Simulation summary

## InScBa$_2$Se$_5$ (space group Cmc2$_1$)
r2SCAN+rVV10 results
electrons per atom (filled shells, Ba 5p): 6.0
band centre from the valence band top (filled shells, Ba 5p): -12.22 eV
electrons per atom (filled shells, Sc 3d): 1.6
electrons per atom (filled shells, In 5s): 1.0
band centre from the valence band top (filled shells, In 5s): -6.04 eV
electrons per atom (filled shells, In 5p): 1.7

## RbO$_4$ (space group Cmce)
DFT-r2SCAN results
mean Bader charge (Rb): 0.91 e
mean Bader charge (O): -0.23 e

## tetragonal Rb2PtCl4 (space group P4/mmm)
r2SCAN+rVV10 results
mean Bader basin volume (Rb): 26.7 Å³
mean Bader basin volume (Pt): 25.0 Å³
mean Bader basin volume (Cl): 30.6 Å³

## CuNiCa$_3$ (space group P2$_1$/m)
DFT-r2SCAN results
nearest neighbours (Ni–Ni): 2.28 Å
nearest neighbours (Ca–Ni): 2.86 Å
nearest neighbours (Ca–Cu): 3.01 Å

## Sn$_2$La$_4$Sb (space group I$\bar{4}$2d)
DFT-r2SCAN results
magnetic moment: 0.10 μB/atom

## Ga$_4$Rh$_5$Fe (space group P4/mmm)
DFT-r2SCAN results
mean Bader charge (Fe): 0.71 e
mean Bader charge (Rh): -0.67 e
mean Bader charge (Ga): 0.66 e

## BiSb$_3$S$_6$ (space group P2$_1$/m)
r2SCAN + SOC results
valence spin splitting: 0.00 meV
valence spin splitting coefficient α: 0.00 eV Å
conduction spin splitting: 0.00 meV
conduction spin splitting coefficient α: 0.00 eV Å

## Ba$_2$OS (space group Cmc2$_1$)
r2SCAN+rVV10 results
quadrupole coupling size (S): 2.79 MHz
highest NQR line (S): 1.48 MHz